Ru3IrNi2Al6 (P4mm), neutral Al-on-Ni antisite (site 2 of 2), 24-atom cell by SCAN -> DOS within ~0.4 eV of EF 0.328 states/eV per atom
AgAu (P4/mmm, No. 123) by RPBE -> DOS within ~0.4 eV of EF 0.287 states/eV per atom, Voigt–Reuss–Hill shear modulus 23.66 GPa, modulus of elasticity (Hill average) 65.63 GPa, mixing energy relative to Ag and Au in the Fm-3m structure -59.80 meV/atom
Hf8C5 (R-3m, No. 166), neutral C vacancy defect (VC) (site 3 of 3), 26 atoms/cell by PBE -> DOS within ~0.4 eV of EF 0.467 states/eV per atom
Co4SiGe (Pmc21, No. 26), Fe at the Co position (FeCo) (next to 8 Co, 3 Ge and 2 Si), with 12.5% iron by rSCAN -> DOS within ~0.4 eV of EF 0.662 states/eV per atom, spin polarization P close to the Fermi level -41.57 %, total magnetic moment per cell 7.362 μB, largest local magnetic moment (spin contribution) 2.166 μB
MnTe (P-3m1) by PBEsol -> DOS within ~0.4 eV of EF 0.455 states/eV per atom, spin polarization P close to the Fermi level 0.79 %, largest local magnetic moment (spin contribution) 3.781 μB [measured: MnTe (NiAs type, P63/mmc): ordered moment = 5 μB (for Mn)]
cubic Laves phase Be2Ta by r²SCAN -> DOS within ~0.4 eV of EF 0.585 states/eV per atom
YHfC4 (Pmmm, No. 47) by PBE -> DOS within ~0.4 eV of EF 0.198 states/eV per atom
LaIr2As2 (Cmme, No. 67), Ge at the As position (GeAs) (5-fold site), sublattice concentration 1/12 by PBE -> DOS within ~0.4 eV of EF 0.532 states/eV per atom
ZrNiAl (P-62m), Ga substituting for Al, 11.1% Ga by PBE -> DOS within ~0.4 eV of EF 0.583 states/eV per atom
W2Mo2Ge3Si5 (Amm2, No. 38) by revPBE -> DOS within ~0.4 eV of EF 0.164 states/eV per atom
Ta3Nb3PN5 (C2, No. 5) by revTPSS -> DOS within ~0.4 eV of EF 0.092 states/eV per atom
TiMo (Cmmm, No. 65), neutral Mo vacancy defect (VMo), 32 atoms/cell by r²SCAN -> DOS within ~0.4 eV of EF 1.138 states/eV per atom
cubic ReO3, neutral O vacancy defect (VO), 32 atoms/cell by PBE (remark: doubtful) -> DOS within ~0.4 eV of EF 0.317 states/eV per atom
Mn2P (P-62m, No. 189), Se at the P position (SeP) (site 1 of 2), with 16.7% selenium by r²SCAN+rVV10 -> DOS within ~0.4 eV of EF 0.603 states/eV per atom, spin polarization P close to the Fermi level -46.09 %, total magnetic moment per cell 30.35 μB, largest local magnetic moment (spin contribution) 3.165 μB
LaPd2As2 (I4/mmm, No. 139), Cd at the Pd position (CdPd), sublattice concentration 1/10 by LDA -> DOS within ~0.4 eV of EF 0.396 states/eV per atom
HfTaSe4, Bi at the Se position (BiSe) (next to 2 Hf and 1 Ta) in a sheet, with 6.25% bismuth by LDA -> DOS within ~0.4 eV of EF 0.398 states/eV per atom
1T-NiTe2, Pt at the Ni position (PtNi), sublattice concentration 1/9 by PBE -> DOS within ~0.4 eV of EF 0.509 states/eV per atom
PtNiSi (P3m1, No. 156) by LDA -> DOS within ~0.4 eV of EF 0.361 states/eV per atom
La2Sb (I4/mmm), Pb substituting for Sb, 1 in 10 by r²SCAN -> DOS within ~0.4 eV of EF 1.087 states/eV per atom
HfZrSn2Se8, atomically thin sheet by MS2 -> DOS within ~0.4 eV of EF 0.160 states/eV per atom
Ta6SnGe (Pm-3, No. 200) by r²SCAN (remark: doubtful) -> DOS within ~0.4 eV of EF 0.831 states/eV per atom
LaTe3, Sb at the Te position (SbTe) (4-fold site) in a sheet, sublattice concentration 1/24 by r²SCAN -> DOS within ~0.4 eV of EF 0.639 states/eV per atom
LaRuSi (P4/nmm, No. 129), Fe at the Ru position (FeRu), sublattice concentration 1/8 by PBEsol -> DOS within ~0.4 eV of EF 0.689 states/eV per atom
Cs4Au7Sn2 (R-3m), Al substituting for Sn, 1 in 4 by r²SCAN -> DOS within ~0.4 eV of EF 0.231 states/eV per atom
NbNiSi (F-43m, No. 216), Zr at the Nb position (ZrNb), sublattice concentration 1/8 by PBEsol (remark: doubtful) -> DOS within ~0.4 eV of EF 0.758 states/eV per atom
Si6C5Ge (Pmm2, No. 25), neutral C vacancy defect (VC) (site 3 of 3), 48 atoms/cell by PBEsol -> DOS within ~0.4 eV of EF 0.077 states/eV per atom
RbAu4In2 (I4/mcm) by PBEsol -> DOS within ~0.4 eV of EF 0.325 states/eV per atom
TiZr3SSe7 (P3m1, No. 156) by LDA -> DOS within ~0.4 eV of EF 0.223 states/eV per atom
WVS2Te2 (P3m1, No. 156), Br at the Te position (Br_{Te}) (next to 3 W), with 25% bromine by PBE+D3(BJ) -> DOS within ~0.4 eV of EF 0.537 states/eV per atom, spin polarization P close to the Fermi level -18.05 %, total magnetic moment per cell 1.358 μB, largest local magnetic moment (spin contribution) 0.625 μB
LaYSe2 (P4/mmm, No. 123) by WC -> DOS within ~0.4 eV of EF 0.514 states/eV per atom
Fe3CoB2 (Fmm2, No. 42), Mn at the Fe position (MnFe) (next to 4 B, 3 Co and 8 Fe), 16.7% Mn doping, +1.6% biaxial strain in the (010) plane ({110} in the parent tetragonal cell) by PBE -> DOS within ~0.4 eV of EF 0.853 states/eV per atom, spin polarization P close to the Fermi level 0.27 %, total magnetic moment per cell 11.17 μB, largest local magnetic moment (spin contribution) 1.762 μB
ThSiS (I4/mmm, No. 139), As at the Si position (AsSi), sublattice concentration 1/10 by LDA -> DOS within ~0.4 eV of EF 0.239 states/eV per atom